At the r2SCAN meta-GGA level, orthorhombic CsMnSeS (Immm, No. 71) shows a shear modulus of 5 GPa and a Young's modulus of 14 GPa.
According to r2SCAN+rVV10, Ni3Tl2S2 (R-3m) has a density of 9.14 g/cm³, an energy above competing phases of -17 meV/atom, a cohesive energy of 4.01 eV/atom and a states at Fermi level of 0.52 per eV per atom.
At the r2SCAN+U level, monoclinic lithium cobalt titanium oxide (Li₄CoTiO₆) (C2, No. 5) shows a density of 3.79 g/cm³ and an energy above competing phases of 17 meV/atom.
According to r2SCAN+U+rVV10, monoclinic lithium iron oxide (LiFe₂O₃) (P2, No. 3) has a magnetic moment of 0.00 μB/atom.
At the r2SCAN meta-GGA level, cubic ScHfRh₆Be intermetallic (F4̄3m, No. 216) shows a calculated band gap of 0.00 eV.
According to r2SCAN meta-GGA, La5NiPb2 (I4/mcm) has a formation energy of -0.52 eV/atom.
At the r2SCAN with spin-orbit coupling in second variation level, tetragonal BaMgMnBi₂ intermetallic (P4/nmm, No. 129) shows an orbital moment of the most magnetic atom in r2SCAN of 0.067 μB.
At the r2SCAN meta-GGA level, L12 Fe₃Pt shows a formation energy of -0.15 eV/atom.
According to r2SCAN+U+rVV10, monoclinic iron osmium chloride (FeOsCl₈) (C2/c, No. 15) has a largest atomic moment of 4.04 μB, a magnetisation of 0.00 T and a lead of parallel spins over the best other order of -25 meV per magnetic atom.
At the r2SCAN meta-GGA level, orthorhombic radium silver oxide (Ra₂AgO₃) (Immm, No. 71) shows a density of 8.58 g/cm³, an energy above competing phases of -54 meV/atom, a cohesive energy of 4.29 eV/atom and a states at Fermi level of 0.10 per eV per atom.
At the r2SCAN+rVV10 level, monoclinic SOF₄ (C2/c, No. 15) shows a calculated band gap of 4.90 eV.
Experimentally, Al4C3 (R-3m) has a formation enthalpy of -208.8 kJ/mol (298.15 K). At the r2SCAN meta-GGA level, rhombohedral aluminum carbide (R3̄m, No. 166) shows a formation energy of -0.22 eV/atom.
According to HSE06 hybrid DFT, tetragonal thallium mercury gallium selenide (TlHg₂GaSe₄) (P4̄2₁c, No. 114) has a calculated least direct gap of 2.42 eV.
At the GGA-PBE level, hexagonal Co₇Ni intermetallic (P6̄m2, No. 187) shows a calculated band gap of 0.00 eV.
According to HSE06 hybrid DFT, monoclinic molybdenum trichloride (C2/m, No. 12) has a calculated band gap of 3.65 eV.
Measurements on CrF3 (R-3c) find a formation enthalpy of -2.884 eV/atom (298 K). According to r2SCAN+U, rhombohedral chromium(III) fluoride (R3̄c, No. 167) has a formation energy of -3.04 eV/atom.
At the r2SCAN meta-GGA level, tetragonal calcium zinc silicide (CaZn₂Si₂) (I4/mmm, No. 139) shows a volume of 17.9 Å³/atom.
According to r2SCAN meta-GGA, monoclinic potassium copper iron oxide (KCuFe₂O₄) (C2/m, No. 12) has a magnetic moment of 0.00 μB/atom.
According to GGA-PBE, tetragonal VNi₈ intermetallic (I4/mmm, No. 139) has a magnetic moment of 0.18 μB/atom.
At the r2SCAN meta-GGA level, tetragonal vanadium nickel boride (V₂NiB₂) (P4/mbm, No. 127) shows a formation energy of -0.65 eV/atom.
At the r2SCAN+rVV10 level, tetragonal RhPtAg₂Cd₄ intermetallic (P4/mmm, No. 123) shows a cohesive energy of 3.15 eV/atom and a states at Fermi level of 0.264 per eV per atom.
According to r2SCAN meta-GGA, monoclinic yttrium palladium zinc silicide (Y₃Pd₂Zn₂Si₄) (C2/m, No. 12) has a bulk modulus of 112 GPa.
At the r2SCAN meta-GGA level, orthorhombic NaScPb intermetallic (Pnma, No. 62) shows a volume of 28.3 Å³/atom.
According to r2SCAN+rVV10, orthorhombic Tl₄CuO₂I₂ (Ibam, No. 72) has a formation energy of -0.67 eV/atom.